| Crystal | Symmetry | Theory | Remark | Formation energy [eV per atom] | experiment |
|---|---|---|---|---|---|
| Ca4Cl3FAt4 | I-42m | r2SCAN+D3(BJ) | - | -2.44 | - |
| CaSrSb4 | P-1, triclinic | r2SCAN | - | -0.76 | - |
| InSb | I4/m | TM | doubtful: it includes the strain energy of another functional's geometry | 0.02 | InSb (cubic, F-43m): formation enthalpy -30.5 kJ/mol, or -0.158 eV/atom (298 K) |
| RhAl2Ru3Mo2 | Amm2, orthorhombic | HSE06 | - | -0.30 | - |
| SnZnAg2S3Se | Cm, monoclinic | r2SCAN | - | -0.48 | - |
| Al3Cu2Pd | P4/mmm, tetragonal | HSE06 | - | -0.49 | - |
| Ga2GeSe | I-42d, tetragonal | PBEsol+D3 | - | -0.28 | - |
| TaNbC | P21/m, monoclinic | vdW-DF2 | - | -0.54 | - |
| SnTiScN | P-6m2, hexagonal | PBEsol | - | -1.31 | - |
| Cd3ZnS2Te2 | Pmm2 | PBEsol+D3(BJ) | doubtful: it includes the strain energy of another functional's geometry | -0.43 | - |
| Au2Pt3 | R-3m, rhombohedral | r2SCAN | - | 0.03 | - |
| TaNbAs2 | Imm2 | r2SCAN | - | -0.72 | - |
| Pd2CaSrSi2 | P4mm, tetragonal | rev-vdW-DF2 | - | -0.66 | - |
| In4PAsSb2 | R3m, rhombohedral | PBEsol | - | -0.10 | - |
| MnSr2I6 | P-31m, trigonal | LDA | doubtful: it includes the strain energy of another functional's geometry | -1.48 | - |
| ZnCo3 | P4/mmm, tetragonal | MACE-MPA-0 (machine-learned potential) | - | 0.00 | - |
| InYS2 | R3m, rhombohedral | PBEsol | - | -1.43 | - |
| Hg3Cd2STe4 | Cm, monoclinic | LDA | - | -0.26 | - |
| Ti3Se2S4 | C2/m, monoclinic | LDA | - | -1.37 | - |
| NiSi2P3 | Imm2, orthorhombic | AM05 | doubtful: it includes the strain energy of another functional's geometry | -0.30 | - |
| Ga3AlPt4 | Im-3m, cubic | PET-OMat-S (machine-learned potential) | - | -0.58 | - |
| Zn3Pd2Sc3Si | P-62m, hexagonal | TM | - | -0.61 | - |
| ZnBeGe2As4 | I-4, tetragonal | PET-OMat-S (machine-learned potential) | - | -0.16 | - |
| VKBrCl5 | Imm2, orthorhombic | PET-MAD-S 1.6 (machine-learned potential) | - | -1.44 | - |
| Zn2C | P-3m1, trigonal | HSE06 | - | 1.00 | - |
| BeCd2STe2 | I-4m2 | PET-OMAD-S (machine-learned potential) | - | -0.42 | - |
| Nb2Co3Cu | R-3m | SevenNet-l3i5 (machine-learned potential) | - | -0.10 | - |
| Zn2SiO4 | I-42m, tetragonal | TM | - | -2.04 | Zn2SiO4 (willemite, R-3): formation enthalpy -2.4352 eV/atom (298 K) |
| Pb3BeS4 | C2/m, monoclinic | PET-OMat-S (machine-learned potential) | - | -0.52 | - |
| beta-B2O3 | Cmc21 | MACE-MPA-0 (machine-learned potential) | - | -2.53 | B2O3 (hexagonal, P3121): formation enthalpy -1273.5 kJ/mol (298 K) |
| Rb2PoBr6 | I4/m, tetragonal | PBEsol | - | -1.26 | - |
| ZnHg2Cd2Te5 | R3m, rhombohedral | rMS-RPBEl | doubtful: it includes the strain energy of another functional's geometry | -0.34 | - |